DFT results

crystal, symmetry, case, method, result
LiCuIn2Se4 (lithium copper indium selenide), I-4, -, "AMSET without the carriers' screening of phonons (r2SCAN's bands fitted to HSE06's, with spin-orbit coupling)", share of polar phonons in the pure crystal's scattering of electrons at 900 K 95 %; ratio of the best axis's peak power factor with electrons at 900 K by AMSET to the worst axis's at that doping 1.2; peak power factor with electrons at 900 K by AMSET along the best axis 6.2 μW/(cm K²); conductivity with 10¹⁹ electrons per cm³ at 900 K by AMSET 110 S/cm; mobility with 10¹⁹ electrons per cm³ at 900 K by AMSET 69 cm²/(V s)
Cu3Mg2SbO6, R-3c, -, "AMSET without the carriers' screening of phonons (r2SCAN's bands fitted to HSE06's, with spin-orbit coupling)", share of polar phonons in the pure crystal's scattering of electrons at 900 K 94 %; ratio of the best axis's peak power factor with electrons at 900 K by AMSET to the worst axis's at that doping 1.2; peak power factor with electrons at 900 K by AMSET along the best axis 5.4 μW/(cm K²); conductivity with 10¹⁹ electrons per cm³ at 900 K by AMSET 16 S/cm; mobility with 10¹⁹ electrons per cm³ at 900 K by AMSET 10 cm²/(V s)
Ag2ZnIn2S5 (silver zinc indium sulfide), Cm, -, "AMSET without the carriers' screening of phonons (r2SCAN's bands fitted to HSE06's, with spin-orbit coupling)", share of polar phonons in the pure crystal's scattering of electrons at 900 K 94 %; ratio of the best axis's peak power factor with electrons at 900 K by AMSET to the worst axis's at that doping 1.2; peak power factor with electrons at 900 K by AMSET along the best axis 5.3 μW/(cm K²); conductivity with 10¹⁹ electrons per cm³ at 900 K by AMSET 79 S/cm; mobility with 10¹⁹ electrons per cm³ at 900 K by AMSET 49 cm²/(V s)
W2SbAs3O12, Pm, -, "AMSET without the carriers' screening of phonons (r2SCAN's bands fitted to HSE06's, with spin-orbit coupling)", share of polar phonons in the pure crystal's scattering of electrons at 900 K 69 %; ratio of the best axis's peak power factor with electrons at 900 K by AMSET to the worst axis's at that doping 772.3; peak power factor with electrons at 900 K by AMSET along the best axis 5.1 μW/(cm K²); conductivity with 10¹⁹ electrons per cm³ at 900 K by AMSET 4 S/cm; mobility with 10¹⁹ electrons per cm³ at 900 K by AMSET 2 cm²/(V s)
ZnTe (zinc telluride), -, "temperature: 900, bands: hse06, carriers: electrons, doping: 19", "AMSET without the carriers' screening of phonons (r2SCAN's bands fitted to HSE06's, with spin-orbit coupling)", share of polar phonons in the pure crystal's scattering of electrons at 900 K 89 %; rate at which polar phonons scatter electrons in the pure crystal at 900 K 72.5 per ps; conductivity with 10¹⁹ electrons per cm³ at 900 K by AMSET 159 S/cm; Seebeck coefficient with 10¹⁹ electrons per cm³ at 900 K by AMSET -217 μV/K
monoclinic yttrium oxytungstate, -, -, "AMSET without the carriers' screening of phonons (r2SCAN's bands fitted to HSE06's, with spin-orbit coupling)", share of polar phonons in the pure crystal's scattering of electrons at 900 K 97 %; ratio of the best axis's peak power factor with electrons at 900 K by AMSET to the worst axis's at that doping 2.1; peak power factor with electrons at 900 K by AMSET along the best axis 1.1 μW/(cm K²); conductivity with 10¹⁹ electrons per cm³ at 900 K by AMSET 0.00 S/cm; mobility with 10¹⁹ electrons per cm³ at 900 K by AMSET 0.0 cm²/(V s)
La(CN2)Br, P2_1/m, -, "AMSET without the carriers' screening of phonons (r2SCAN's bands fitted to HSE06's, with spin-orbit coupling)", share of polar phonons in the pure crystal's scattering of electrons at 900 K 98 %; ratio of the best axis's peak power factor with electrons at 900 K by AMSET to the worst axis's at that doping 2.4; peak power factor with electrons at 900 K by AMSET along the best axis 5.7 μW/(cm K²); conductivity with 10¹⁹ electrons per cm³ at 900 K by AMSET 2 S/cm; mobility with 10¹⁹ electrons per cm³ at 900 K by AMSET 1 cm²/(V s)
Cd4TeSe3, Pmm2, -, "AMSET without the carriers' screening of phonons (r2SCAN's bands fitted to HSE06's, with spin-orbit coupling)", share of polar phonons in the pure crystal's scattering of electrons at 900 K 95 %; ratio of the best axis's peak power factor with electrons at 900 K by AMSET to the worst axis's at that doping 1.0; peak power factor with electrons at 900 K by AMSET along the best axis 4.4 μW/(cm K²); conductivity with 10¹⁹ electrons per cm³ at 900 K by AMSET 138 S/cm; mobility with 10¹⁹ electrons per cm³ at 900 K by AMSET 86 cm²/(V s)
ZrSnO4 (zirconium tin oxide), Cmmm, -, "AMSET without the carriers' screening of phonons (r2SCAN's bands fitted to HSE06's, with spin-orbit coupling)", share of polar phonons in the pure crystal's scattering of electrons at 900 K 99 %; ratio of the best axis's peak power factor with electrons at 900 K by AMSET to the worst axis's at that doping 2.2; peak power factor with electrons at 900 K by AMSET along the best axis 2.9 μW/(cm K²); conductivity with 10¹⁹ electrons per cm³ at 900 K by AMSET 16 S/cm; mobility with 10¹⁹ electrons per cm³ at 900 K by AMSET 10 cm²/(V s)
columbite magnesium niobate, -, -, "AMSET without the carriers' screening of phonons (r2SCAN's bands fitted to HSE06's, with spin-orbit coupling)", share of polar phonons in the pure crystal's scattering of electrons at 900 K 98 %; ratio of the best axis's peak power factor with electrons at 900 K by AMSET to the worst axis's at that doping 15.2; peak power factor with electrons at 900 K by AMSET along the best axis 1.3 μW/(cm K²); conductivity with 10¹⁹ electrons per cm³ at 900 K by AMSET 0.00 S/cm; mobility with 10¹⁹ electrons per cm³ at 900 K by AMSET 0.0 cm²/(V s)
Y4Ga4O11 (yttrium gallium oxide), P1, -, "AMSET without the carriers' screening of phonons (r2SCAN's bands fitted to HSE06's, with spin-orbit coupling)", share of polar phonons in the pure crystal's scattering of electrons at 900 K 97 %; ratio of the best axis's peak power factor with electrons at 900 K by AMSET to the worst axis's at that doping 101.2; peak power factor with electrons at 900 K by AMSET along the best axis 7.0 μW/(cm K²); conductivity with 10¹⁹ electrons per cm³ at 900 K by AMSET 5 S/cm; mobility with 10¹⁹ electrons per cm³ at 900 K by AMSET 3 cm²/(V s)
SrBiO3 (strontium bismuth oxide), R3, -, "AMSET without the carriers' screening of phonons (r2SCAN's bands fitted to HSE06's, with spin-orbit coupling)", share of polar phonons in the pure crystal's scattering of electrons at 900 K 86 %; ratio of the best axis's peak power factor with electrons at 900 K by AMSET to the worst axis's at that doping 1.1; peak power factor with electrons at 900 K by AMSET along the best axis 0.4 μW/(cm K²); conductivity with 10¹⁹ electrons per cm³ at 900 K by AMSET 0.00 S/cm; mobility with 10¹⁹ electrons per cm³ at 900 K by AMSET 0.0 cm²/(V s)
Ruddlesden-Popper Ba2ZrO4, I4/mmm, -, "AMSET without the carriers' screening of phonons (r2SCAN's bands fitted to HSE06's, with spin-orbit coupling)", share of polar phonons in the pure crystal's scattering of electrons at 900 K 97 %; ratio of the best axis's peak power factor with electrons at 900 K by AMSET to the worst axis's at that doping 7.3; peak power factor with electrons at 900 K by AMSET along the best axis 5.0 μW/(cm K²); conductivity with 10¹⁹ electrons per cm³ at 900 K by AMSET 6 S/cm; mobility with 10¹⁹ electrons per cm³ at 900 K by AMSET 4 cm²/(V s)
Y4Zr3O12, P-1, -, "AMSET without the carriers' screening of phonons (r2SCAN's bands fitted to HSE06's, with spin-orbit coupling)", share of polar phonons in the pure crystal's scattering of electrons at 900 K 98 %; ratio of the best axis's peak power factor with electrons at 900 K by AMSET to the worst axis's at that doping 2.2; peak power factor with electrons at 900 K by AMSET along the best axis 2.0 μW/(cm K²); conductivity with 10¹⁹ electrons per cm³ at 900 K by AMSET 1 S/cm; mobility with 10¹⁹ electrons per cm³ at 900 K by AMSET 1 cm²/(V s)
RbInTe2 (rubidium indium telluride), I4/mcm, -, "AMSET without the carriers' screening of phonons (r2SCAN's bands fitted to HSE06's, with spin-orbit coupling)", share of polar phonons in the pure crystal's scattering of electrons at 900 K 98 %; ratio of the best axis's peak power factor with electrons at 900 K by AMSET to the worst axis's at that doping 2.4; peak power factor with electrons at 900 K by AMSET along the best axis 15.1 μW/(cm K²); conductivity with 10¹⁹ electrons per cm³ at 900 K by AMSET 29 S/cm; mobility with 10¹⁹ electrons per cm³ at 900 K by AMSET 18 cm²/(V s)
Be2SnSiSb4, I-4, -, "AMSET without the carriers' screening of phonons (r2SCAN's bands fitted to HSE06's, with spin-orbit coupling)", share of polar phonons in the pure crystal's scattering of electrons at 900 K 94 %; ratio of the best axis's peak power factor with electrons at 900 K by AMSET to the worst axis's at that doping 3.4; peak power factor with electrons at 900 K by AMSET along the best axis 52.5 μW/(cm K²); conductivity with 10¹⁹ electrons per cm³ at 900 K by AMSET 355 S/cm; mobility with 10¹⁹ electrons per cm³ at 900 K by AMSET 198 cm²/(V s)
Rb2HgSnSe4 (rubidium mercury tin selenide), I-42m, -, "AMSET without the carriers' screening of phonons (r2SCAN's bands fitted to HSE06's, with spin-orbit coupling)", share of polar phonons in the pure crystal's scattering of electrons at 900 K 96 %; ratio of the best axis's peak power factor with electrons at 900 K by AMSET to the worst axis's at that doping 2.7; peak power factor with electrons at 900 K by AMSET along the best axis 12.7 μW/(cm K²); conductivity with 10¹⁹ electrons per cm³ at 900 K by AMSET 15 S/cm; mobility with 10¹⁹ electrons per cm³ at 900 K by AMSET 10 cm²/(V s)
Y3CuGeSe7, P6_3, -, "AMSET without the carriers' screening of phonons (r2SCAN's bands fitted to HSE06's, with spin-orbit coupling)", share of polar phonons in the pure crystal's scattering of electrons at 900 K 91 %; ratio of the best axis's peak power factor with electrons at 900 K by AMSET to the worst axis's at that doping 4.3; peak power factor with electrons at 900 K by AMSET along the best axis 10.6 μW/(cm K²); conductivity with 10¹⁹ electrons per cm³ at 900 K by AMSET 11 S/cm; mobility with 10¹⁹ electrons per cm³ at 900 K by AMSET 7 cm²/(V s)
BaAu2SnS4, I222, -, "AMSET without the carriers' screening of phonons (r2SCAN's bands fitted to HSE06's, with spin-orbit coupling)", share of polar phonons in the pure crystal's scattering of electrons at 900 K 98 %; ratio of the best axis's peak power factor with electrons at 900 K by AMSET to the worst axis's at that doping 1.6; peak power factor with electrons at 900 K by AMSET along the best axis 2.7 μW/(cm K²); conductivity with 10¹⁹ electrons per cm³ at 900 K by AMSET 12 S/cm; mobility with 10¹⁹ electrons per cm³ at 900 K by AMSET 7 cm²/(V s)
CaSnCl4 (calcium tin chloride), C2/m, -, "AMSET without the carriers' screening of phonons (r2SCAN's bands fitted to HSE06's, with spin-orbit coupling)", share of polar phonons in the pure crystal's scattering of electrons at 900 K 90 %; ratio of the best axis's peak power factor with electrons at 900 K by AMSET to the worst axis's at that doping 81.3; peak power factor with electrons at 900 K by AMSET along the best axis 3.5 μW/(cm K²); conductivity with 10¹⁹ electrons per cm³ at 900 K by AMSET 1 S/cm; mobility with 10¹⁹ electrons per cm³ at 900 K by AMSET 1 cm²/(V s)
LaVN3 (lanthanum vanadium nitride), P1, -, "AMSET without the carriers' screening of phonons (r2SCAN's bands fitted to HSE06's, with spin-orbit coupling)", share of polar phonons in the pure crystal's scattering of electrons at 900 K 90 %; ratio of the best axis's peak power factor with electrons at 900 K by AMSET to the worst axis's at that doping 9.1; peak power factor with electrons at 900 K by AMSET along the best axis 15.6 μW/(cm K²); conductivity with 10¹⁹ electrons per cm³ at 900 K by AMSET 3 S/cm; mobility with 10¹⁹ electrons per cm³ at 900 K by AMSET 2 cm²/(V s)
Zn2Sn2Sb3P, C2, "temperature: 900, bands: hse06, carriers: electrons, doping: 19", "AMSET without the carriers' screening of phonons (r2SCAN's bands fitted to HSE06's, with spin-orbit coupling)", share of polar phonons in the pure crystal's scattering of electrons at 900 K 71 %; rate at which polar phonons scatter electrons in the pure crystal at 900 K 17.6 per ps; conductivity with 10¹⁹ electrons per cm³ at 900 K by AMSET 368 S/cm; Seebeck coefficient with 10¹⁹ electrons per cm³ at 900 K by AMSET -314 μV/K
ZnBeSe2, I-42d, -, "AMSET without the carriers' screening of phonons (r2SCAN's bands fitted to HSE06's, with spin-orbit coupling)", share of polar phonons in the pure crystal's scattering of electrons at 900 K 96 %; ratio of the best axis's peak power factor with electrons at 900 K by AMSET to the worst axis's at that doping 1.5; peak power factor with electrons at 900 K by AMSET along the best axis 23.7 μW/(cm K²); conductivity with 10¹⁹ electrons per cm³ at 900 K by AMSET 36 S/cm; mobility with 10¹⁹ electrons per cm³ at 900 K by AMSET 22 cm²/(V s)
Ba3Mo2O9 (barium molybdenum oxide), R-3c, -, "AMSET without the carriers' screening of phonons (r2SCAN's bands fitted to HSE06's, with spin-orbit coupling)", share of polar phonons in the pure crystal's scattering of electrons at 900 K 98 %; ratio of the best axis's peak power factor with electrons at 900 K by AMSET to the worst axis's at that doping 1.8; peak power factor with electrons at 900 K by AMSET along the best axis 0.7 μW/(cm K²); conductivity with 10¹⁹ electrons per cm³ at 900 K by AMSET 0.00 S/cm; mobility with 10¹⁹ electrons per cm³ at 900 K by AMSET 0.0 cm²/(V s)
In4Se3S, P6_3mc, -, "AMSET without the carriers' screening of phonons (r2SCAN's bands fitted to HSE06's, with spin-orbit coupling)", share of polar phonons in the pure crystal's scattering of electrons at 900 K 93 %; ratio of the best axis's peak power factor with electrons at 900 K by AMSET to the worst axis's at that doping 1.3; peak power factor with electrons at 900 K by AMSET along the best axis 5.4 μW/(cm K²); conductivity with 10¹⁹ electrons per cm³ at 900 K by AMSET 122 S/cm; mobility with 10¹⁹ electrons per cm³ at 900 K by AMSET 76 cm²/(V s)
Ruddlesden-Popper barium orthostannate, I4/mmm, -, "AMSET without the carriers' screening of phonons (r2SCAN's bands fitted to HSE06's, with spin-orbit coupling)", share of polar phonons in the pure crystal's scattering of electrons at 900 K 98 %; ratio of the best axis's peak power factor with electrons at 900 K by AMSET to the worst axis's at that doping 3.4; peak power factor with electrons at 900 K by AMSET along the best axis 2.4 μW/(cm K²); conductivity with 10¹⁹ electrons per cm³ at 900 K by AMSET 11 S/cm; mobility with 10¹⁹ electrons per cm³ at 900 K by AMSET 7 cm²/(V s)
orthorhombic tin tungstate, -, -, "AMSET without the carriers' screening of phonons (r2SCAN's bands fitted to HSE06's, with spin-orbit coupling)", share of polar phonons in the pure crystal's scattering of electrons at 900 K 89 %; ratio of the best axis's peak power factor with electrons at 900 K by AMSET to the worst axis's at that doping 49.9; peak power factor with electrons at 900 K by AMSET along the best axis 6.2 μW/(cm K²); conductivity with 10¹⁹ electrons per cm³ at 900 K by AMSET 2 S/cm; mobility with 10¹⁹ electrons per cm³ at 900 K by AMSET 1 cm²/(V s)
ZnAlAsSe, R3m, -, "AMSET without the carriers' screening of phonons (r2SCAN's bands fitted to HSE06's, with spin-orbit coupling)", share of polar phonons in the pure crystal's scattering of electrons at 900 K 95 %; ratio of the best axis's peak power factor with electrons at 900 K by AMSET to the worst axis's at that doping 1.2; peak power factor with electrons at 900 K by AMSET along the best axis 23.2 μW/(cm K²); conductivity with 10¹⁹ electrons per cm³ at 900 K by AMSET 138 S/cm; mobility with 10¹⁹ electrons per cm³ at 900 K by AMSET 86 cm²/(V s)
chalcopyrite zinc silicon arsenide, -, -, "AMSET without the carriers' screening of phonons (r2SCAN's bands fitted to HSE06's, with spin-orbit coupling)", share of polar phonons in the pure crystal's scattering of electrons at 900 K 87 %; ratio of the best axis's peak power factor with electrons at 900 K by AMSET to the worst axis's at that doping 1.1; peak power factor with electrons at 900 K by AMSET along the best axis 76.1 μW/(cm K²); conductivity with 10¹⁹ electrons per cm³ at 900 K by AMSET 130 S/cm; mobility with 10¹⁹ electrons per cm³ at 900 K by AMSET 81 cm²/(V s)
BaYCuTe3 (barium yttrium copper telluride), Cmcm, -, "AMSET without the carriers' screening of phonons (r2SCAN's bands fitted to HSE06's, with spin-orbit coupling)", share of polar phonons in the pure crystal's scattering of electrons at 900 K 99 %; ratio of the best axis's peak power factor with electrons at 900 K by AMSET to the worst axis's at that doping 5.4; peak power factor with electrons at 900 K by AMSET along the best axis 11.4 μW/(cm K²); conductivity with 10¹⁹ electrons per cm³ at 900 K by AMSET 19 S/cm; mobility with 10¹⁹ electrons per cm³ at 900 K by AMSET 12 cm²/(V s)
ZnInAsSe, Pmn21, "temperature: 900, bands: hse06, carriers: electrons, doping: 19", "AMSET without the carriers' screening of phonons (r2SCAN's bands fitted to HSE06's, with spin-orbit coupling)", share of polar phonons in the pure crystal's scattering of electrons at 900 K 94 %; rate at which polar phonons scatter electrons in the pure crystal at 900 K 60.1 per ps; Seebeck coefficient with 10¹⁹ electrons per cm³ at 900 K by AMSET -149 μV/K
Mg3V2O8 (magnesium orthovanadate), Cmce, -, "AMSET without the carriers' screening of phonons (r2SCAN's bands fitted to HSE06's, with spin-orbit coupling)", share of polar phonons in the pure crystal's scattering of electrons at 900 K 99 %; ratio of the best axis's peak power factor with electrons at 900 K by AMSET to the worst axis's at that doping 3.5; peak power factor with electrons at 900 K by AMSET along the best axis 1.0 μW/(cm K²); conductivity with 10¹⁹ electrons per cm³ at 900 K by AMSET 0.00 S/cm; mobility with 10¹⁹ electrons per cm³ at 900 K by AMSET 0.0 cm²/(V s)